Computed values

r2SCAN+rVV10 gives Ba$_{3}$Ge$_{2}$N$_{2}$ in P2$_{1}$/m, no. 11 a B$_{0}$ of 47 GPa.
DFT-r2SCAN gives Li$_{4}$Zn$_{3}$S$_{5}$ in P$\bar{4}$m2, no. 115 a B$_{0}$ of 61 GPa.
DFT-r2SCAN gives K$_{2}$Cu$_{2}$Pt$_{3}$S$_{8}$ in C2/m, no. 12 a B$_{0}$ of 47 GPa.
DFT-r2SCAN gives Ni$_{34}$Zn$_{12}$N$_{11}$ in P4/mmm, no. 123 a B$_{0}$ of 199 GPa.
DFT-r2SCAN predicts that KHf$_{4}$Ta$_{2}$Sb$_{3}$S$_{18}$ in C2/m, no. 12 has a B$_{0}$ of 18 GPa.
DFT-PBEsol predicts that Sc$_{3}$ZrTiN$_{5}$ in I4mm, no. 107 has a B$_{0}$ of 240 GPa.
r2SCAN+rVV10 predicts that CsW$_{3}$S$_{7}$ in C2, no. 5 has a B$_{0}$ of 36 GPa.
r2SCAN+rVV10 predicts that ZnInGaS$_{4}$ in I$\bar{4}$, no. 82 has a B$_{0}$ of 49 GPa.
DFT-r2SCAN gives La$_{2}$Ir$_{3}$Al$_{9}$ in Cmcm, no. 63 a B$_{0}$ of 130 GPa.
DFT-r2SCAN gives PaSiSe in I4/mmm, no. 139 a B$_{0}$ of 107 GPa.
r2SCAN+rVV10 gives Ca$_{2}$Sc$_{2}$O$_{5}$ in P$\bar{3}$m1, no. 164 a B$_{0}$ of 107 GPa.
r2SCAN+rVV10 predicts that CoCu$_{2}$GaSb$_{2}$ in I2$_{1}$2$_{1}$2$_{1}$, no. 24 has a B$_{0}$ of 106 GPa.
DFT-r2SCAN predicts that K$_{8}$Sr$_{8}$PbSn$_{7}$HCl$_{38}$F in P1, no. 1 has a B$_{0}$ of 23 GPa.
r2SCAN+rVV10 gives MgCd$_{2}$BeS$_{4}$ in I$\bar{4}$, no. 82 a B$_{0}$ of 70 GPa.
r2SCAN+rVV10 gives CsBiTe$_{2}$ in P6$_{3}$/mmc, no. 194 a B$_{0}$ of 29 GPa.
DFT-r2SCAN predicts that monoclinic GaAlO$_{3}$ in C2/m, no. 12 has a B$_{0}$ of 193 GPa.
DFT-r2SCAN gives SrCa$_{12}$Bi$_{4}$Se$_{2}$Br$_{10}$ in I4/mmm, no. 139 a B$_{0}$ of 31 GPa.
DFT-r2SCAN predicts that clinopyroxene MgGeO$_{3}$ in C2/c, no. 15 has a B$_{0}$ of 128 GPa. Experimentally, it has a bulk modulus of 131 GPa (high-clinoenstatite, elastic wave velocity).
r2SCAN+rVV10 predicts that Sc$_{2}$Te$_{3}$ in P2$_{1}$/m, no. 11 has a B$_{0}$ of 35 GPa.
r2SCAN+rVV10 gives TlAg2InS4 in I-4 a B$_{0}$ of 60 GPa.
DFT-r2SCAN gives TaIr8 in I4/mmm a B$_{0}$ of 359 GPa.
DFT-r2SCAN predicts that BaAcSiO$_{3}$N in P2$_{1}$/c, no. 14 has a B$_{0}$ of 104 GPa.
DFT-r2SCAN predicts that MoN in P6$_{3}$/mmc, no. 194 has a B$_{0}$ of 372 GPa. In the lab, MoN (δ, hexagonal) shows a bulk modulus of 345 GPa.
DFT-r2SCAN gives NaSr4Ca10B5N15 in P4/m a B$_{0}$ of 79 GPa.